According to rVV10, an As substitutional on Ge (3-fold site) in triclinic Ge₂SbSe₃ (space group P-1) (sublattice concentration 1/12) has a lattice parameter a of 3.817 angstrom, a cell length b of 8.324 angstrom, a c-axis length of 10.31 angstrom, a ⟨d⟩ from the doped site to its 3 NNs of 2.528 angstrom and a ΔV_atom/V_atom of -0.315 %.

According to DFT-r2SCAN, a Tl substitutional on Al (site 1 of 2) in tetragonal ordered RhIn₀.₂Al₀.₈ (space group P4/mmm) (sublattice concentration 1/16) has a lattice parameter a of 2.986 angstrom, a c-axis length of 15.83 angstrom, a ⟨d⟩ from the doped site to its 8 NNs of 2.675 angstrom and a ΔV_atom/V_atom of 1.739 %.

According to DFT-r2SCAN, tetragonal HfZr₂TiO₈ (space group P-42m) has a lattice parameter a of 5.071 angstrom and a c-axis length of 5.048 angstrom.

At the DFT-HSE06 level, hexagonal CaGaAsO (space group P6₃mc) shows a lattice parameter a of 3.901 angstrom, a cell length b of 6.756 angstrom, a c-axis length of 11.55 angstrom, a density ρ of 4.380 g/cm³, a mean nearest-neighbor separation of 2.128 angstrom and a mean nearest-neighbour distance of Ga of 1.868 angstrom.

At the DFT-r2SCAN level, an Ag substitutional on Ru (site 3 of 5) in hexagonal Ru₃Rh (space group P-6m2) (11.1% Ag doping) shows a lattice parameter a of 2.713 angstrom, a c-axis length of 26.09 angstrom, a ⟨d⟩ from the doped site to its 12 NNs of 2.803 angstrom and a ΔV_atom/V_atom of 2.266 %.

At the DFT-r2SCAN level, orthorhombic Ba₅RhAu₂ (space group Pbam) shows a lattice parameter a of 9.233 angstrom, a cell length b of 13.67 angstrom and a c-axis length of 4.728 angstrom.

At the DFT-PBEsol level, an Ag substitutional on Au (site 4 of 4) in triclinic Ca₃Au₈Si₃ (space group P-1) (sublattice concentration 1/16) shows a lattice parameter a of 4.486 angstrom, a cell length b of 8.254 angstrom, a c-axis length of 8.453 angstrom, a ⟨d⟩ from the doped site to its 11 NNs of 2.909 angstrom and a ΔV_atom/V_atom of 0.083 %.

At the DFT-HSE06 level, a Zn substitutional on Al (site 3 of 3) in orthorhombic Sc₂InAl₃N₆ (space group Pmm2) (sublattice concentration 1/12) shows a lattice parameter a of 3.029 angstrom, a cell length b of 4.386 angstrom, a c-axis length of 9.109 angstrom, a ⟨d⟩ from the doped site to its 6 NNs of 2.159 angstrom and a ΔV_atom/V_atom of 0.720 %.

At the DFT-r2SCAN level, a Si substitutional on Mg (site 2 of 2) in β-magnesium molybdate (sublattice concentration 1/4) shows a lattice parameter a of 9.901 angstrom, a cell length b of 9.167 angstrom, a c-axis length of 6.999 angstrom, a ⟨d⟩ from the doped site to its 6 NNs of 1.809 angstrom and a ΔV_atom/V_atom of -6.650 %.

At the DFT-r2SCAN level, triclinic InAl₃As₃Sb (space group P1) shows a lattice parameter a of 4.175 angstrom, a cell length b of 7.198 angstrom and a c-axis length of 7.250 angstrom.

According to DFT-r2SCAN, orthorhombic Ga₅AlN₆ (space group C222) has a lattice parameter a of 4.477 angstrom, a cell length b of 13.43 angstrom and a c-axis length of 4.476 angstrom.

According to DFT-r2SCAN, B substituting for C (site 2 of 3) in NbSi4C5 (space group I-4m2) (1 in 25) has a lattice parameter a of 3.138 angstrom, a c-axis length of 22.82 angstrom, a ⟨d⟩ from the doped site to its 4 NNs of 1.931 angstrom and a ΔV_atom/V_atom of 0.982 %.

According to rVV10, monoclinic NbCo₂Te₃ (space group P2₁/m) has a lattice parameter a of 7.590 angstrom, a cell length b of 3.779 angstrom, a c-axis length of 10.32 angstrom, a density ρ of 7.000 g/cm³, a mean nearest-neighbor separation of 2.586 angstrom and an interaxial angle β in the conventional cell of 108.0 °.

At the DFT-r2SCAN level, trigonal Hf₃Zr₃VBi₂ (space group P31m) shows a lattice parameter a of 7.814 angstrom and a c-axis length of 3.809 angstrom.

At the DFT-r2SCAN level, tetragonal InGaAsSb (space group P4mm) shows a lattice parameter a of 3.865 angstrom and a c-axis length of 6.975 angstrom.

According to r2SCAN+D3(BJ), Bi substituting for W (next to 1 S and 5 Se) in TaW3S3Se5 (space group P1) (1 in 6) has a lattice parameter a of 3.387 angstrom, a cell length b of 5.879 angstrom, a c-axis length of 12.99 angstrom, a ⟨d⟩ from the doped site to its 6 NNs of 2.725 angstrom and a ΔV_atom/V_atom of 5.066 %.